DFT results

crystal, case, method, remark, result
2×1-reconstructed Si(100) slab with both atoms of every dimer singly F-terminated, "surface Si atom (bonded to 3 Si, and to N of the adsorbate; 1.4 Å below the adsorbate-free surface's top heavy atom) beside reacted Ta(NMe2)5 (split into C8H24FN4Ta (with F from the slab, with no bond to the surface) and C2H6N (on Si)), adsorbate coverage of 0.85 per nm²", r2SCAN ΔSCF on r2SCAN+rVV10 geometries, "its lab check passed, but had no case like this; other products may be lower", initial-state part of BE(Si 2p3/2) − BE(substrate Si 2p3/2) 0.13 eV
pristine Mo(110), "Si atom (bonded to O and 3 C) of intact adsorbed SiMe3(OH), adsorbate coverage of 0.89 per nm²", r2SCAN ΔSCF on r2SCAN+rVV10 geometries, not checked against measurements, "initial-state part of the Si 2p3/2 shift (relative to Si bonded to O and 3 C in gaseous SiMe3(OH), after adding the adsorbate-free surface's work function) 1.59 eV"
pristine Cu(100), "Si atom (bonded to 2 N and 2 C) of intact adsorbed SiMe2(NMe2)2, adsorbate coverage of 0.99 per nm²", r2SCAN ΔSCF on r2SCAN+rVV10 geometries, not checked against measurements, "initial-state part of the Si 2p3/2 shift (relative to Si bonded to 2 N and 2 C in gaseous SiMe2(NMe2)2, after adding the adsorbate-free surface's work function) 2.38 eV"
bare C54-TiSi2(001), "Si atom (bonded to H and 3 N) of intact adsorbed SiH(NMe2)3, coverage 0.64 per nm²", r2SCAN ΔSCF on r2SCAN+rVV10 geometries, "not checked against measurements; the thin slab distorts; the surface is metastable, as it has a lower form", "initial-state part of the Si 2p3/2 shift (relative to Si bonded to H and 3 N in gaseous SiH(NMe2)3, after adding the adsorbate-free surface's work function) 1.36 eV"